Relaxed structures from a DFT study of Be on Ga's site at the As core of the Frank partial of vacancy type in GaAs (F-43m)

They can include metastable forms and reference structures, such as a clean host or a free molecule. Learned potentials proposed many of the starting structures, and made any amorphous part.

The defect in the dipole's cell (As308BeGa307, charge -1), relaxed in r2SCAN:
616
Lattice="21.3215 -21.2769 -1.8854 20.0624 21.2769 1.9412 0 0 16.0337" pbc="T T T"
Ga 26.292 -11.044 0.029
As 26.294 -8.585 0.033
Ga 28.542 -7.617 0.008
As 33.073 -7.464 0.032
Ga 7.866 -6.634 0.043
As 28.515 -5.208 0.022
Ga 24.01 -4.542 0.041
As 7.919 -4.165 0.032
Ga 30.558 -3.881 0.035
As 35.28 -3.739 0.049
Ga 10.283 -3.603 -0.03
Ga 3.353 -2.957 0.03
As 24.102 -2.109 0.04
Ga 29.541 -1.7 0.035
Ga 26.364 -1.224 0.022
As 3.495 -0.472 0.042
As 37.708 -0.355 0.048
As 19.103 -18.342 0.091
Ga 21.492 -17.579 0.093
As 21.583 -15.116 0.072
Ga 23.943 -14.339 0.06
Ga 16.945 -14.097 0.077
As 23.971 -11.875 0.05
As 17.001 -11.631 0.07
Ga 19.347 -10.943 0.065
Ga 12.429 -10.394 0.078
As 19.38 -8.493 0.063
As 12.447 -7.94 0.09
Ga 21.703 -7.75 0.053
Ga 14.816 -7.378 0.061
Ga 35.274 -6.268 0.051
As 21.71 -5.306 0.054
As 14.849 -4.948 0.065
Ga 17.191 -4.304 0.075
Ga 37.637 -2.853 0.055
As 17.239 -1.886 0.106
Ga 19.555 -1.165 0.07
Ga 12.714 -0.577 0.127
Ga 14.974 2.108 0.277
As 12.618 1.733 0.955
Ga 9.485 7.553 1.785
As 7.366 6.173 1.938
As 14.101 7.627 1.931
As 9.539 10.015 1.876
As 16.308 11.017 1.95
Ga 11.69 11.321 1.912
Ga 27.467 -14.297 2.033
As 27.478 -11.793 2.039
Ga 29.693 -10.63 2.014
As 29.764 -8.165 2.031
Ga 25.154 -7.767 2.04
Ga 31.897 -6.79 2.04
As 25.153 -5.316 2.042
Ga 27.413 -4.387 2.026
As 31.891 -4.278 2.04
As 4.505 -3.836 2.032
Ga 6.895 -3.163 2.034
Ga 34.055 -2.938 2.047
As 27.73 -1.956 2.03
Ga 22.992 -1.247 2.048
As 7.171 -0.654 2.023
As 34.064 -0.306 2.04
Ga 4.815 0.315 2.021
Ga 31.872 0.994 2.029
As 22.986 1.18 2.046
Ga 25.291 1.953 2.032
As 4.973 2.816 2.01
As 32.154 3.478 2.021
Ga 7.39 3.593 2.02
Ga 34.539 4.035 2.023
As 25.299 4.361 2.022
As 18.53 4.513 2.049
Ga 27.643 4.928 2.019
Ga 20.811 5.295 2.026
As 34.65 6.522 2.013
As 27.723 7.362 2.004
As 20.842 7.736 1.992
Ga 30.101 7.869 2.007
Ga 23.154 8.477 1.996
Ga 16.336 8.572 1.965
As 30.124 10.327 1.999
As 23.186 10.922 1.982
Ga 25.525 11.606 1.988
Ga 18.611 11.859 1.964
As 25.563 14.054 1.977
As 18.636 14.317 1.955
Ga 20.975 15.101 1.966
As 21.043 17.562 1.958
As 22.679 -18.407 2.102
Ga 17.935 -17.488 2.094
As 25.121 -15.15 2.066
As 18.061 -15.009 2.081
Ga 20.424 -14.275 2.078
As 20.48 -11.811 2.068
As 13.547 -11.33 2.071
Ga 22.817 -11.044 2.057
Ga 15.899 -10.709 2.074
As 22.843 -8.586 2.054
As 15.924 -8.26 2.075
As 8.961 -7.56 2.055
Ga 18.27 -7.613 2.068
Ga 11.31 -6.95 2.065
As 18.295 -5.177 2.074
As 11.329 -4.469 2.071
Ga 20.608 -4.446 2.061
Ga 13.739 -4.098 2.073
As 20.686 -2.012 2.064
As 13.719 -1.71 2.092
Ga 16.086 -1.009 2.098
Ga 38.949 0.454 2.051
Ga 18.465 2.076 2.067
As 16.19 1.375 2.231
Ga 14.029 5.227 2.165
As 11.586 4.729 2.544
As 12.919 1.556 3.447
As 10.857 6.868 3.663
Ga 12.906 8.263 3.907
As 12.895 10.699 3.924
As 15.148 14.244 3.943
As 17.501 17.596 3.948
As 19.966 20.876 3.948
Ga 26.28 -11.043 4.045
As 26.286 -8.582 4.047
As 12.449 -7.93 4.045
Ga 28.518 -7.584 4.027
As 33.077 -7.475 4.042
As 28.502 -5.185 4.038
Ga 24.014 -4.544 4.05
Ga 30.556 -3.878 4.042
As 35.28 -3.739 4.049
Ga 3.353 -2.96 4.028
Ga 29.539 -1.698 4.018
Ga 26.366 -1.229 4.045
As 3.499 -0.477 3.999
Ga 1.161 0.396 3.995
As 30.532 0.5 4.039
Ga 35.357 0.516 4.036
As 26.397 1.151 4.046
Ga 21.848 2.016 4.049
Be 15.074 2.127 4.016
As 8.58 2.604 4.042
As 35.615 3.05 4.032
Ga 3.752 3.648 3.995
As 28.734 4.119 4.043
As 21.911 4.451 4.035
Ga 31.121 4.483 4.037
Ga 24.215 5.19 4.042
Ga 17.377 5.311 4.044
As 31.209 6.941 4.017
Ga 33.573 7.487 4.02
As 24.27 7.621 4
As 17.431 7.753 3.984
Ga 26.608 8.278 3.987
Ga 19.723 8.57 3.996
As 26.642 10.712 3.986
As 19.745 11.023 3.974
Ga 29.015 11.257 4
Ga 15.132 11.763 3.952
Ga 22.069 11.791 3.983
As 22.118 14.25 3.972
Ga 24.472 14.968 3.983
Ga 17.465 15.125 3.956
Ga 19.87 18.398 3.957
As 19.105 -18.343 4.102
Ga 21.493 -17.583 4.106
As 21.581 -15.119 4.085
Ga 23.94 -14.343 4.074
Ga 16.943 -14.102 4.083
As 23.964 -11.878 4.063
As 17.001 -11.637 4.076
Ga 19.348 -10.945 4.073
Ga 12.436 -10.383 4.06
As 19.381 -8.495 4.071
Ga 21.705 -7.752 4.061
Ga 14.815 -7.361 4.086
Ga 7.86 -6.628 4.059
Ga 35.276 -6.269 4.057
As 21.713 -5.308 4.062
As 14.842 -4.928 4.097
Ga 17.191 -4.307 4.079
As 7.907 -4.155 4.063
Ga 37.637 -2.852 4.062
As 24.104 -2.111 4.054
As 17.241 -1.894 4.071
Ga 19.551 -1.156 4.057
Ga 12.732 -0.729 4.138
As 37.707 -0.354 4.053
Ga 8.253 0.111 4.147
As 19.553 1.271 4.09
As 15.18 4.332 4.072
Ga 10.277 -3.62 4.175
Ga 11.085 3.032 4.233
As 10.369 -1.201 4.808
Ga 28.611 1.828 4.8
Ga 9.567 7.318 5.781
As 9.601 9.87 5.832
As 7.354 6.139 5.899
As 14.006 7.489 5.929
Ga 11.69 11.301 5.924
Ga 27.5 -14.318 6.046
As 27.492 -11.809 6.036
Ga 29.721 -10.672 5.957
As 29.776 -8.192 6.005
Ga 31.895 -6.788 6.038
Ga 27.412 -4.379 6.047
As 31.891 -4.272 6.046
As 4.469 -3.849 6.041
As 27.749 -1.951 6.046
As 34.125 -0.336 6.049
Ga 4.667 0.337 6.028
Ga 31.932 0.874 6.039
As 22.941 1.169 6.05
As 15.989 1.422 5.997
Ga 25.218 1.912 6.04
As 4.957 2.818 5.997
As 32.151 3.415 6.03
Ga 7.391 3.589 6.009
Ga 34.524 4.025 6.034
As 25.34 4.342 6.027
Ga 13.941 5.028 6.028
Ga 27.668 5.063 6.024
Ga 20.795 5.285 6.039
As 34.648 6.514 6.026
As 27.709 7.46 6.011
As 20.855 7.729 5.996
Ga 30.104 7.888 6.015
Ga 16.249 8.502 5.974
Ga 23.164 8.479 6.002
As 30.132 10.341 6.007
As 23.188 10.921 5.989
As 16.283 10.97 5.96
Ga 25.531 11.587 5.996
Ga 18.59 11.836 5.973
As 25.564 14.041 5.99
As 18.626 14.302 5.963
Ga 20.967 15.093 5.971
As 21.041 17.557 5.962
As 22.691 -18.406 6.113
Ga 17.933 -17.487 6.102
As 25.139 -15.151 6.075
As 18.058 -15.007 6.09
Ga 20.42 -14.274 6.086
As 20.478 -11.81 6.078
As 13.536 -11.309 6.078
Ga 22.814 -11.041 6.068
Ga 15.898 -10.723 6.08
As 22.842 -8.583 6.065
As 15.925 -8.28 6.078
Ga 25.152 -7.762 6.052
As 8.973 -7.569 6.061
Ga 18.269 -7.618 6.076
Ga 11.358 -7.081 6.076
As 25.154 -5.312 6.055
As 18.291 -5.186 6.078
As 11.413 -4.655 6.081
Ga 20.604 -4.453 6.067
Ga 13.749 -3.998 6.102
Ga 6.837 -3.164 6.063
Ga 34.07 -2.953 6.054
As 20.659 -2.021 6.067
As 13.862 -1.562 6.138
Ga 22.969 -1.257 6.056
Ga 16.202 -0.968 6.078
As 6.923 -0.637 6.081
Ga 38.958 0.452 6.059
Ga 18.331 2.095 6.067
As 18.501 4.526 6.06
As 12.108 3.432 6.385
As 10.387 -1.177 7.337
Ga 28.612 1.83 7.273
As 10.709 6.859 7.841
Ga 12.844 8.178 7.923
As 12.881 10.646 7.93
Ga 26.293 -11.044 8.045
Ga 28.543 -7.617 8.025
As 33.073 -7.465 8.047
As 28.515 -5.208 8.04
As 7.917 -4.166 8.048
Ga 10.281 -3.605 7.981
Ga 3.353 -2.956 8.046
Ga 26.364 -1.224 8.039
Ga 8.336 0.206 7.96
Ga 1.16 0.398 8.034
As 30.531 0.5 8.038
As 26.399 1.156 8.035
As 19.551 1.264 8.038
As 8.588 2.814 8.044
As 35.615 3.047 8.039
Ga 3.772 3.649 8.002
As 28.734 4.125 8.012
As 21.918 4.448 8.037
Ga 31.122 4.484 8.018
Ga 24.22 5.189 8.014
As 31.209 6.943 8.018
Ga 33.569 7.501 8.024
As 24.268 7.62 8.012
As 17.448 7.773 7.978
Ga 26.606 8.274 8.032
Ga 19.739 8.578 7.989
As 26.638 10.708 8.012
As 19.749 11.027 7.979
Ga 29.009 11.253 8.01
Ga 15.112 11.748 7.954
Ga 22.071 11.79 7.989
As 15.142 14.237 7.95
As 22.111 14.246 7.98
Ga 24.46 14.959 7.987
Ga 17.462 15.123 7.962
As 17.503 17.597 7.955
Ga 19.876 18.401 7.964
As 19.992 20.879 7.956
As 19.104 -18.342 8.107
Ga 21.492 -17.579 8.11
As 21.583 -15.116 8.089
Ga 23.943 -14.339 8.076
Ga 16.945 -14.097 8.094
As 23.971 -11.875 8.067
As 17.001 -11.632 8.088
Ga 19.347 -10.943 8.083
Ga 12.429 -10.394 8.094
As 26.295 -8.585 8.05
As 19.38 -8.494 8.081
As 12.447 -7.94 8.106
Ga 21.703 -7.75 8.07
Ga 14.816 -7.379 8.077
Ga 7.866 -6.635 8.06
Ga 35.275 -6.268 8.067
As 21.71 -5.306 8.071
As 14.849 -4.95 8.079
Ga 24.01 -4.542 8.059
Ga 17.191 -4.306 8.079
Ga 30.558 -3.882 8.053
As 35.28 -3.739 8.066
Ga 37.637 -2.853 8.071
As 24.102 -2.109 8.056
As 17.238 -1.888 8.092
Ga 29.541 -1.701 8.05
Ga 19.554 -1.164 8.084
Ga 12.714 -0.584 8.102
As 3.495 -0.471 8.058
As 37.708 -0.356 8.065
Ga 35.357 0.514 8.061
Ga 21.849 2.014 8.05
As 15.118 4.508 8.106
Ga 17.388 5.339 8.069
Ga 14.991 2.094 8.162
Ga 10.741 4.352 8.157
As 12.626 1.751 8.855
Ga 9.48 7.563 9.801
As 14.096 7.644 9.937
As 9.536 10.023 9.893
Ga 11.692 11.32 9.924
Ga 29.694 -10.63 10.034
As 29.765 -8.165 10.049
Ga 27.413 -4.388 10.044
As 4.505 -3.834 10.049
As 27.73 -1.956 10.048
As 7.173 -0.652 10.039
Ga 4.814 0.316 10.037
Ga 31.872 0.994 10.047
Ga 25.289 1.953 10.048
As 4.968 2.817 10.026
As 32.154 3.478 10.038
Ga 7.379 3.6 10.032
Ga 34.539 4.035 10.04
As 25.299 4.36 10.038
Ga 27.643 4.928 10.036
Ga 20.822 5.298 10.041
As 7.363 6.178 9.954
As 34.65 6.522 10.03
As 27.723 7.362 10.021
As 20.845 7.739 10.008
Ga 30.101 7.869 10.024
Ga 23.157 8.478 10.012
Ga 16.339 8.575 9.976
As 30.124 10.326 10.015
As 23.187 10.923 9.998
As 16.308 11.019 9.965
Ga 25.526 11.606 10.005
Ga 18.612 11.861 9.979
As 25.563 14.054 9.994
As 18.636 14.319 9.971
Ga 20.976 15.102 9.982
As 21.043 17.563 9.975
As 22.678 -18.407 10.119
Ga 17.935 -17.488 10.111
As 25.121 -15.15 10.084
As 18.062 -15.009 10.098
Ga 20.424 -14.275 10.095
Ga 27.466 -14.296 10.052
As 20.48 -11.811 10.086
As 27.478 -11.792 10.057
As 13.547 -11.329 10.088
Ga 22.818 -11.044 10.074
Ga 15.899 -10.708 10.092
As 22.843 -8.586 10.071
As 15.923 -8.258 10.093
Ga 25.154 -7.768 10.057
As 8.96 -7.562 10.072
Ga 18.27 -7.61 10.084
Ga 11.309 -6.951 10.081
Ga 31.898 -6.794 10.057
As 25.153 -5.316 10.059
As 18.292 -5.173 10.086
As 11.326 -4.469 10.086
Ga 20.608 -4.447 10.077
As 31.892 -4.281 10.057
Ga 13.736 -4.1 10.084
Ga 6.895 -3.163 10.05
Ga 34.055 -2.939 10.064
As 20.686 -2.013 10.077
As 13.71 -1.707 10.093
Ga 22.992 -1.247 10.064
Ga 16.09 -1.065 10.095
As 34.064 -0.306 10.057
Ga 38.949 0.454 10.068
As 22.982 1.18 10.057
As 16.249 1.324 10.093
Ga 18.518 2.088 10.074
As 18.537 4.52 10.056
Ga 14.003 5.247 10.13
As 11.575 4.741 10.546
As 12.751 1.503 11.387
As 10.854 6.877 11.678
Ga 12.903 8.269 11.921
As 12.895 10.703 11.939
Ga 28.519 -7.585 12.046
Ga 3.353 -2.96 12.045
Ga 29.54 -1.699 12.035
As 3.5 -0.476 12.016
Ga 1.161 0.396 12.012
Ga 15.044 2.107 12.046
As 35.615 3.049 12.049
Ga 3.75 3.649 12.013
As 31.209 6.941 12.034
Ga 33.573 7.487 12.037
As 24.271 7.622 12.017
As 17.439 7.775 12.002
Ga 26.609 8.277 12.004
Ga 19.734 8.581 12.014
As 26.642 10.712 12.003
As 19.748 11.031 11.991
Ga 29.015 11.256 12.017
Ga 15.133 11.765 11.968
Ga 22.073 11.795 11.999
As 15.149 14.245 11.96
As 22.12 14.252 11.989
Ga 24.473 14.97 12
Ga 17.465 15.126 11.973
As 17.501 17.596 11.965
Ga 19.87 18.398 11.974
As 19.967 20.876 11.965
As 19.105 -18.343 12.119
Ga 21.493 -17.583 12.124
As 21.581 -15.119 12.102
Ga 23.94 -14.343 12.092
Ga 16.943 -14.101 12.1
As 23.964 -11.878 12.081
As 17.001 -11.636 12.093
Ga 26.281 -11.044 12.063
Ga 19.347 -10.943 12.09
Ga 12.436 -10.382 12.077
As 26.286 -8.583 12.064
As 19.38 -8.492 12.088
As 12.449 -7.928 12.062
Ga 21.704 -7.752 12.077
As 33.079 -7.478 12.06
Ga 14.814 -7.358 12.103
Ga 7.859 -6.631 12.076
Ga 35.276 -6.27 12.074
As 21.712 -5.307 12.078
As 28.502 -5.186 12.055
As 14.838 -4.921 12.114
Ga 24.013 -4.544 12.066
Ga 17.19 -4.313 12.096
As 7.903 -4.159 12.08
Ga 30.557 -3.879 12.058
As 35.28 -3.74 12.066
Ga 37.637 -2.852 12.079
As 24.103 -2.111 12.07
As 17.244 -1.896 12.087
Ga 19.558 -1.163 12.074
Ga 26.366 -1.229 12.062
As 37.707 -0.354 12.07
As 30.531 0.5 12.055
Ga 35.357 0.516 12.053
As 26.394 1.152 12.063
As 19.557 1.266 12.108
Ga 21.856 2.017 12.066
As 8.558 2.612 12.059
As 28.734 4.119 12.059
As 15.172 4.501 12.099
As 21.913 4.451 12.053
Ga 31.121 4.482 12.054
Ga 24.218 5.191 12.059
Ga 17.433 5.34 12.061
Ga 10.272 -3.631 12.194
Ga 12.718 -0.772 12.157
Ga 8.251 0.111 12.165
Ga 11.037 3.091 12.263
As 10.358 -1.214 12.837
Ga 28.609 1.828 12.815
Ga 9.571 7.314 13.808
As 7.354 6.14 13.919
As 9.603 9.867 13.851
Ga 11.692 11.297 13.945
Ga 29.723 -10.675 13.976
As 29.777 -8.195 14.022
Ga 4.666 0.336 14.047
As 4.953 2.818 14.016
As 32.151 3.415 14.046
Ga 7.383 3.592 14.036
As 25.34 4.342 14.045
Ga 27.668 5.063 14.042
As 34.648 6.514 14.043
As 13.998 7.515 13.955
As 27.709 7.46 14.029
As 20.856 7.731 14.015
Ga 30.104 7.888 14.032
Ga 16.251 8.507 13.998
Ga 23.166 8.479 14.02
As 30.132 10.342 14.024
As 23.188 10.921 14.006
As 16.284 10.973 13.978
Ga 25.531 11.586 14.013
Ga 18.591 11.839 13.992
As 25.563 14.04 14.007
As 18.626 14.303 13.98
Ga 20.968 15.094 13.989
As 21.042 17.558 13.979
As 22.691 -18.406 14.132
Ga 17.933 -17.487 14.119
As 25.139 -15.151 14.093
As 18.058 -15.007 14.107
Ga 20.42 -14.274 14.103
Ga 27.501 -14.319 14.066
As 20.478 -11.81 14.094
As 27.493 -11.81 14.054
As 13.536 -11.309 14.095
Ga 22.814 -11.041 14.084
Ga 15.898 -10.721 14.096
As 22.842 -8.583 14.082
As 15.925 -8.277 14.095
Ga 25.152 -7.762 14.069
As 8.974 -7.568 14.078
Ga 18.268 -7.615 14.094
Ga 11.359 -7.08 14.095
Ga 31.895 -6.79 14.055
As 25.153 -5.312 14.071
As 18.289 -5.18 14.1
As 11.413 -4.654 14.102
Ga 20.604 -4.454 14.084
Ga 27.411 -4.379 14.063
As 31.891 -4.274 14.063
Ga 13.748 -3.994 14.123
As 4.469 -3.849 14.058
Ga 6.837 -3.164 14.081
Ga 34.07 -2.954 14.071
As 20.66 -2.022 14.087
As 27.748 -1.95 14.062
Ga 22.97 -1.257 14.073
Ga 16.207 -1.019 14.112
As 6.924 -0.637 14.1
As 34.124 -0.337 14.065
Ga 38.958 0.452 14.076
Ga 31.931 0.874 14.056
As 22.937 1.169 14.072
Ga 25.216 1.912 14.058
Ga 18.382 2.105 14.1
Ga 34.524 4.025 14.051
As 18.506 4.533 14.088
Ga 13.901 5.062 14.09
Ga 20.804 5.287 14.059
As 13.855 -1.551 14.173
As 16.049 1.379 14.17
As 12.119 3.412 14.392
Ga 28.611 1.831 15.289
As 10.391 -1.173 15.365
As 10.718 6.84 15.862
Ga 8.335 0.206 15.981
Ga 3.772 3.649 16.023
As 28.734 4.125 16.029
Ga 31.122 4.484 16.035
Ga 24.22 5.189 16.032
As 31.209 6.943 16.035
Ga 33.569 7.502 16.041
As 24.268 7.62 16.03
As 17.446 7.771 15.999
Ga 12.84 8.178 15.96
Ga 26.606 8.274 16.05
Ga 19.737 8.577 16.009
As 12.881 10.646 15.955
As 26.638 10.708 16.029
As 19.748 11.027 15.997
Ga 29.01 11.253 16.027
Ga 15.112 11.748 15.975
Ga 22.071 11.79 16.007
As 15.143 14.237 15.968
As 22.11 14.245 15.997
Ga 24.459 14.959 16.004
Ga 17.462 15.123 15.98
As 17.503 17.597 15.972
Ga 19.876 18.401 15.982
As 19.992 20.879 15.973
Ga 1.16 0.397 16.052
As 30.531 0.5 16.055
Ga 35.357 0.514 16.078
As 26.398 1.156 16.051
As 19.552 1.262 16.082
Ga 21.849 2.014 16.078
As 8.593 2.809 16.06
As 35.614 3.047 16.055
As 21.919 4.448 16.058
As 15.107 4.514 16.135
Ga 17.382 5.337 16.102
Ga 10.764 4.323 16.19
